Simulation summary

1. Bi2Sb2S3 [R-3m]: r2SCAN + SOC (remark: The undoped crystal's own electrons and holes change the coefficient by 10 μV/K or more up to 10¹⁸ per cm³ at 300 K, up to 10²⁰ at 600 K and up to 10²⁰ at 900 K, and the second set's often at heavier doping and lower temperature too. Those values, of which some even have their sign reversed, hang on the gap, and on giving electrons and holes the same relaxation time. r2SCAN usually makes a gap too narrow. HSE06 gives these bands a gap of 0.20 eV) undoped electrical conductivity over relaxation time along the a axis at room temperature 0.20 ×10¹⁸ per Ω m s, undoped electrical conductivity over relaxation time along the a axis at 600 K 2.5 ×10¹⁸ per Ω m s, undoped electrical conductivity over relaxation time along the a axis at 900 K 7.4 ×10¹⁸ per Ω m s, undoped conductivity σ along lattice vector c divided by scattering time τ at room temperature 0.13 ×10¹⁸ per Ω m s, undoped conductivity σ along lattice vector c divided by scattering time τ at 600 K 1.5 ×10¹⁸ per Ω m s, undoped conductivity σ along lattice vector c divided by scattering time τ at 900 K 4.4 ×10¹⁸ per Ω m s
2. Li2B10H10 [P6422], holes: r2SCAN + SOC (remark: The holes are so heavy that they may hop rather than move in bands, which the calculation assumes) thermopower at 600 K for a doping level of 1e+18 cm⁻³ 884 μV K⁻¹, thermopower at 600 K for a doping level of 1e+19 cm⁻³ 686 μV K⁻¹, thermopower at 600 K for a doping level of 1e+20 cm⁻³ 488 μV K⁻¹, thermopower at 600 K for a doping level of 1e+21 cm⁻³ 293 μV K⁻¹
3. Ca2MgF6 [P42/mnm], at 300 K: DFT (r2SCAN) frequency at 50% cumulative lattice thermal conductivity 81 cm⁻¹, frequency at 90% cumulative lattice thermal conductivity 247 cm⁻¹
4. Nb2NiMg2O8 [C2/c]: hybrid DFT (HSE06) high-frequency relative permittivity 4.15, refractive index 2.04, linear birefringence 0.077, optical reflectivity at photon energies below Eg 0.117, high-frequency polarizability α∞ 17.4 Å³ per formula unit